Task: estimate the r2SCAN result for intermetallic Pd$_{2}$Al$_{3}$ (P$\bar{3}$m1) (D513, (10$\bar{1}$1) plane sheared toward [$\bar{1}$2$\bar{1}$0], other stresses relaxed) (remark: the indices depend on the axes' setting, which may be turned 180° about c from the usual one; past the first instability in r2SCAN).
Answer: distance between the Pd-Al neighbours that the load stretches most (at 24.5% shear strain) 2.899 Å, distance between the Pd-Al neighbours that the load stretches most (at 25.7% shear strain) 2.925 Å, distance between the Pd-Al neighbours that the load stretches most (at 28% shear strain) 2.974 Å and distance between the Pd-Al neighbours that the load stretches most (at 31.5% shear strain) 3.053 Å